First-principles data

According to r2SCAN+SOC, a neutral Ir monovacancy (V_Ir) (next to 10 Ir and 2 Pt) in PtIr₇ (space group Fm-3m) (32-atom cell, Ir-rich) has an E_form of 1.2 eV.
At the vdW-DF2 level, a neutral C interstitial in ZrPd2P2 (space group P-3m1) (30-atom cell, from the pure elements) (remark: doubtful: it includes the strain energy of another functional's geometry) shows an E_form of 3.2 eV.
At the r2SCAN+D3(BJ)-ATM level, a neutral Al-on-Ru antisite defect (Al_Ru) (next to 6 Al, 2 P and 6 Ru) in Al₅Ru₆P (space group Immm) (24-atom cell, from the pure elements) shows an E_form of -0.1 eV.
At the PET-OMat-S (machine-learned potential) level, a neutral N interstitial in Sr2Au (space group I4/mcm) (24-atom cell, Au-rich) shows an E_form of -1.0 eV.
According to DFT-HSE06, a neutral Mg monovacancy (V_Mg) in HfSc₂Mg (space group R-3m) (36-atom cell, from the pure elements) (remark: doubtful: it includes the strain energy of another functional's geometry) has an E_form of 1.6 eV.
According to DFT-r2SCAN, a neutral As monovacancy (V_As) in Sc₂K₂As₂O (space group I4/mmm) (35-atom cell, from the pure elements) has an E_form of 3.2 eV.
According to DFT-PBEsol, a neutral S monovacancy (V_S) (next to 2 Hf and 1 Mo) in MoHf₂SnS₈ (space group C2/m) (24-atom cell, from the pure elements) has an E_form of 1.7 eV.
At the r2SCAN+D3(BJ)-ATM+SOC level, a neutral Pt monovacancy (V_Pt) (site 2 of 3) in AuPt₅Mg₂ (space group Pbam) (32-atom cell, from the pure elements) (remark: doubtful: it includes the strain energy of another functional's geometry) shows an E_form of 1.6 eV.